Q: What does vdW-DF-cx give for Sb₃Te₂Se in P3̄m1, trigonal?
A: The density is 6.43 g/cm³, the energy above competing phases is 4 meV/atom and the states at Fermi level is 0.02 per eV per atom.

Q: What does r2SCAN give for Ba₂LaTaO₆ in C2/m, monoclinic?
A: The density is 7.08 g/cm³, the energy above competing phases is -33 meV/atom and the cohesive energy is 6.66 eV/atom.

Task: estimate the r2SCAN result for the (311) Ir₆Al₂B surface in Fm3̄m, cubic.
Answer: work function 5.13 eV

Task: estimate the r2SCAN result for TaZn₂Al in P4/mmm, tetragonal.
Answer: formation energy -0.21 eV per atom

Q: What does r2SCAN give for the (102) BaAgO₂ surface in P4/mmm, tetragonal?
A: The surface energy is 0.83 J/m².

Q: What does DD-r²SCANH give for iron trialuminide in P4₂/mnm, tetragonal?
A: The calculated band gap is 0.48 eV.

Task: estimate the G₀W₀@r²SCAN result for beta-zirconium molybdate.
Answer: electrons' onset of fast impact ionisation by G0W0 8.5 eV, calculated band gap by G0W0, as the ionisation rates use it 4.77 eV, holes' onset of fast impact ionisation by G0W0 16.9 eV and lifetime of electrons 15 eV above the conduction bottom by G0W0 1.22 fs

Task: estimate the r2SCAN result for Hf₂CuGe₄ in Cmcm, orthorhombic.
Answer: width of the hyperbolic range of photon energy 0.00 eV, chroma C* 6, lightness L* 80, redness a* 0.00, yellowness b* 6 and least plasma energy over polarisations 2.34 eV

Q: What does r²SCAN+U give for In₃VO₆ in Ibca, orthorhombic?
A: The largest atomic moment is 1.58 μB, the magnetisation is 0.00 T and the lead of parallel spins over the best other order is -2.8 meV per magnetic atom.

Task: estimate the r2SCAN result for Sc₂WC₂ in C2/m, monoclinic.
Answer: volume 13.8 Å³ per atom

Task: estimate the r2SCAN result for the (221) surface of PuRuB4 in Cmmm.
Answer: surface energy 2.32 J/m²

Q: What does r²SCAN, for the best-conducting or the mean polarisation give for TaRhP in Pnma (remark: above a zero of ε1 at 0.80 eV that is too damped to count)?
A: The energy of the lowest plasmon for the best-conducting or the mean polarisation is 23.09 eV.

Task: estimate the HSEsol result for CsErHgSe₃ in Cmcm, orthorhombic (remark: 4f levels left out).
Answer: calculated least direct gap 2.29 eV and calculated band gap with spin-orbit coupling 2.19 eV

Q: What does r²SCAN+U give for ScWO₄ in Cmmm, orthorhombic?
A: The largest atomic moment is 0.45 μB, the magnetisation is 0.00 T and the lead of parallel spins over the best other order is -2 meV per magnetic atom.

Task: estimate the r2SCAN result for the (101̄4) Ag₆Au₇ surface in R3̄m, rhombohedral.
Answer: work function 4.57 eV

Task: estimate the r2SCAN result for YCuTe₂ in P3m1, trigonal (temperature: 300).
Answer: lattice thermal conductivity in its best direction at 300 K by the Boltzmann equation in r2SCAN 4.24 W/(m K), mean lattice thermal conductivity with one isotope of each element at 300 K by the Boltzmann equation in r2SCAN 3.89 W/(m K), share of the heat-carrying phonons' scattering that is by four-phonon collisions at 300 K by the Boltzmann equation in r2SCAN 11.3 %, free path beyond which half of the heat is carried at 300 K by the Boltzmann equation in r2SCAN 57.2 nm, lattice thermal conductivity along a at 300 K by the Boltzmann equation in r2SCAN 4.24 W/(m K) and lattice thermal conductivity along b at 300 K by the Boltzmann equation in r2SCAN 4.24 W/(m K)